Computed values

We ran EAM (force field) on Ta3Ni (P4/mmm) and found that its C44 is 76.66 GPa, its Poisson's ratio from the Hill-averaged bulk and shear moduli is 0.353, its longitudinal wave velocity of the polycrystalline aggregate is 3.791 km s⁻¹, its polycrystalline shear wave velocity is 1.807 km s⁻¹ and its Debye characteristic temperature from elastic data is 239.9 K.